Simulation summary

La5Sn4 in C2/m; DFT (r2SCAN); smallest tin–tin separation d_min 3.03 angstrom; La–Sn nearest-neighbor distance 3.24 angstrom
ZrRhCuSi2 in I-4m2; DFT (r2SCAN); smallest silicon–silicon separation d_min 2.31 angstrom; Cu–Si nearest-neighbor distance 2.37 angstrom; Rh–Si nearest-neighbor distance 2.37 angstrom; Zr–Si nearest-neighbor distance 2.91 angstrom
HfCo₃B₂ in P6/mmm, no. 191; DFT (r2SCAN); Co–B nearest-neighbor distance 2.05 angstrom; Hf–B nearest-neighbor distance 2.77 angstrom
MoSe₄Br in P1̄, no. 2; r2SCAN+rVV10; smallest selenium–selenium separation d_min 2.32 angstrom; Mo–Se nearest-neighbor distance 2.54 angstrom; Se–Br nearest-neighbor distance 2.74 angstrom
Ca₃Ge(SO₄)₂(OH)₆·3H₂O in P6₃/mmc, no. 194; DFT (r2SCAN); H–O nearest-neighbor distance 0.97 angstrom; S–O nearest-neighbor distance 1.47 angstrom; Ge–O nearest-neighbor distance 1.90 angstrom; Ca–O nearest-neighbor distance 2.34 angstrom
Rb2KPbBr6 in P21/c; r2SCAN+rVV10; Pb–Br nearest-neighbor distance 2.85 angstrom; K–Br nearest-neighbor distance 3.15 angstrom; Rb–Br nearest-neighbor distance 3.40 angstrom
Ca₂Y₃Sn₄ in P2₁/c, no. 14; DFT (r2SCAN); smallest tin–tin separation d_min 3.01 angstrom; Y–Sn nearest-neighbor distance 3.07 angstrom; Ca–Sn nearest-neighbor distance 3.28 angstrom
Nb₂Ni₇ in C2/m, no. 12; DFT (r2SCAN); smallest nickel–nickel separation d_min 2.27 angstrom; Nb–Ni nearest-neighbor distance 2.63 angstrom
CsIn(HPO₄)₂ in P1̄, no. 2; DFT (r2SCAN); H–O nearest-neighbor distance 0.99 angstrom; P–O nearest-neighbor distance 1.50 angstrom; In–O nearest-neighbor distance 2.10 angstrom; Cs–O nearest-neighbor distance 2.98 angstrom
LaMg₄Zn in P6̄2m, no. 189; DFT (r2SCAN); Mg–Zn nearest-neighbor distance 2.68 angstrom; La–Zn nearest-neighbor distance 3.15 angstrom
KNa3Au2Bi2 in Pm; r2SCAN+rVV10; Au–Bi nearest-neighbor distance 2.76 angstrom; Na–Bi nearest-neighbor distance 3.21 angstrom; Na–Au nearest-neighbor distance 3.33 angstrom; K–Bi nearest-neighbor distance 3.44 angstrom
KYMo₂O₈ in P3̄m1, no. 164; DFT (r2SCAN); Mo–O nearest-neighbor distance 1.72 angstrom; Y–O nearest-neighbor distance 2.24 angstrom; K–O nearest-neighbor distance 2.87 angstrom
brannerite-type thorium titanate; DFT (r2SCAN); Ti–O nearest-neighbor distance 1.85 angstrom; Th–O nearest-neighbor distance 2.32 angstrom
C7H5FeNO5 in P21/c; r2SCAN+rVV10; H–O nearest-neighbor distance 0.97 angstrom; H–C nearest-neighbor distance 1.08 angstrom; C–O nearest-neighbor distance 1.26 angstrom; N–C nearest-neighbor distance 1.33 angstrom; smallest carbon–carbon separation d_min 1.38 angstrom; Fe–O nearest-neighbor distance 2.00 angstrom
EuAg₅ in P6/mmm, no. 191; DFT (r2SCAN); smallest silver–silver separation d_min 2.82 angstrom; Eu–Ag nearest-neighbor distance 3.25 angstrom
Ca₈Zn₂Ga in Cm, no. 8; DFT (r2SCAN); Ca–Zn nearest-neighbor distance 3.07 angstrom; Ca–Ga nearest-neighbor distance 3.17 angstrom
As₁₀Te₃ in R3̄m, no. 166; r2SCAN+rVV10; smallest arsenic–arsenic separation d_min 2.55 angstrom; As–Te nearest-neighbor distance 2.77 angstrom
Li₂AgPuCl₆ in R3, no. 146; r2SCAN+U; Li–Cl nearest-neighbor distance 2.48 angstrom; Ag–Cl nearest-neighbor distance 2.66 angstrom; Pu–Cl nearest-neighbor distance 2.72 angstrom
C₄H₈Br₂N₄ in P2₁/c, no. 14; r2SCAN+rVV10; H–N nearest-neighbor distance 1.03 angstrom; C–H nearest-neighbor distance 1.08 angstrom; C–N nearest-neighbor distance 1.31 angstrom; C–Br nearest-neighbor distance 1.97 angstrom; H–Br nearest-neighbor distance 2.35 angstrom
Cs₂PbICl₃ in I4mm, no. 107; r2SCAN+rVV10; Pb–Cl nearest-neighbor distance 2.80 angstrom; Pb–I nearest-neighbor distance 3.25 angstrom; Cs–Cl nearest-neighbor distance 3.54 angstrom
Co₅Ni₅Pt₂ in C2/m, no. 12; DFT (r2SCAN); Co–Ni nearest-neighbor distance 2.42 angstrom; smallest nickel–nickel separation d_min 2.44 angstrom; smallest cobalt–cobalt separation d_min 2.46 angstrom; Ni–Pt nearest-neighbor distance 2.50 angstrom
Au₂SnBi in Pm, no. 6; DFT (r2SCAN); Au–Bi nearest-neighbor distance 2.87 angstrom; Au–Sn nearest-neighbor distance 2.88 angstrom
BaAg2Zn3 in C2/m; DFT (r2SCAN); smallest zinc–zinc separation d_min 2.49 angstrom; Ag–Zn nearest-neighbor distance 2.62 angstrom; Ba–Zn nearest-neighbor distance 3.30 angstrom
rubidium tetrachloropalladate in P4/mmm, no. 123; r2SCAN+rVV10; Pd–Cl nearest-neighbor distance 2.32 angstrom; Rb–Cl nearest-neighbor distance 3.32 angstrom